Q: What does DFT (r2SCAN) give for Sn2RbKSO2 in No. 12?
A: The direction-averaged hole mass m_h (harmonic mean) is 0.175 m₀.

Q: What does DFT (r2SCAN) give for RaSr2F6 in I4/mmm (remark: doubtful)?
A: The direction-averaged hole mass m_h (harmonic mean) is 3.408 m₀.

Q: What does DFT (PBEsol) give for LuO2 in No. 12?
A: The direction-averaged hole mass m_h (harmonic mean) is 2.082 m₀.

Task: estimate the HSE12s result for Cu4Ge2SeS5 in No. 1 (remark: doubtful).
Answer: direction-averaged hole mass m_h (harmonic mean) 0.424 m₀

Task: estimate the DFT (r2SCAN) result for BiSbO3 in No. 4.
Answer: direction-averaged hole mass m_h (harmonic mean) 1.360 m₀

Q: What does DFT (PBEsol) give for Cd2Si2As3P in No. 5?
A: The direction-averaged hole mass m_h (harmonic mean) is 0.148 m₀, the arithmetic mean of the Voigt and Reuss shear moduli is 34.18 GPa, the modulus of elasticity (Hill average) is 88.32 GPa, the frequency of the highest optical mode at Γ in the computed cell is 448.6 cm^-1, the energy of mixing ΔE_mix (reference states: CdSiP2 and CdSiAs2, both in space group I-42d) is 2.738 meV atom⁻¹ and the Poisson's ratio ν_H in the Hill approximation is 0.292.

Task: estimate the HISS result for a 2D form of TlLiCl4 in No. 12 (3 layers) (remark: doubtful).
Answer: direction-averaged hole mass m_h (harmonic mean) 1.375 m₀

Q: What does WC give for CaSiO3 in No. 63?
A: The direction-averaged hole mass m_h (harmonic mean) is 1.103 m₀.

Q: What does PBEsol+D3(BJ) give for a 2D form of As2Se3 in No. 164 (1 layer)?
A: The direction-averaged hole mass m_h (harmonic mean) is 0.508 m₀.

Task: estimate the DFT (PBEsol) result for SiGeC2 in No. 8.
Answer: direction-averaged hole mass m_h (harmonic mean) 0.564 m₀ and energy of mixing ΔE_mix (reference states: SiC and GeC, both in space group P63mc) 6.229 meV atom⁻¹

Task: estimate the rVV10 result for ZrSn2F8 in No. 12.
Answer: direction-averaged hole mass m_h (harmonic mean) 1.045 m₀

Q: What does DFT (r2SCAN) give for SrAg2Te2 in I4/mmm?
A: The direction-averaged hole mass m_h (harmonic mean) is 0.446 m₀.

Q: What does DFT (PBEsol) give for InTiF5 in Imm2 (remark: doubtful)?
A: The direction-averaged hole mass m_h (harmonic mean) is 0.871 m₀.

Task: estimate the HISS result for a 2D form of NpO2F2 in No. 166 (2 layers).
Answer: direction-averaged hole mass m_h (harmonic mean) 4.479 m₀ and highest spin magnetic moment among all atomic sites 0.822 Bohr magnetons

Q: What does hybrid DFT (HSE06) give for NaGeF2Br in No. 11 (remark: doubtful)?
A: The direction-averaged hole mass m_h (harmonic mean) is 1.607 m₀.

Q: What does DFT (r2SCAN) give for BaZrSn2O7 in C2?
A: The direction-averaged hole mass m_h (harmonic mean) is 2.999 m₀.